thermal ALD of W on W(110) using W(CO)₆ and HCOOH, doses: 10 Pa for 2 s then 100 Pa for 10 s, with 5 s purges by a mean-field microkinetic model on optB88-vdW//rev-vdW-DF2 (worse than guessing on published processes) (remark: this model missed its lab check; the model has no sink for the precursor's carbon, so any that stays limits growth; saturation is unsure, as dense layers rebuild the surface; self-limited growth, with solid W17O47 favoured) → net areal density of W atoms added per cycle at 300 °C 1.0 atoms/nm², net areal density of W atoms added per cycle at 400 °C 1.1 atoms/nm²